Simulation summary

pristine Cu(100) slab, band of the rock of CH3 bonded to N (the 2nd highest in wavenumber of 4 such; one mode per cell) at the reacting site after the step SiMe3(NMe2) → SiMe3* + NMe2*, 1.0 nm² supercell
functional: rev-vdW-DF2
remark: not checked against measurements; the product may have lower forms
out-of-plane IR intensity per cell: 0.0 km/mol

wurtzite GaN in P63mc, Mo on Ga's site, charge +1, spin 1, about C3v symmetry, nucleus: Ga with 4 N at 1.93 to 1.98 Å, 3.24 Å from the atom with the most spin, mean of 6 alike
functional: HSE06
CQ(⁶⁹Ga): 13.6 MHz
quadrupolar asymmetry parameter ηQ: 0.43
Voronoi spin population of the atom: 0.012 electrons
local s-channel spin population (PAW-sphere projection): 0.004 electrons
spin-up minus spin-down p occupation in the atom's PAW sphere: 0.008 electrons
d-orbital spin population in the atom's PAW sphere: 0.001 electrons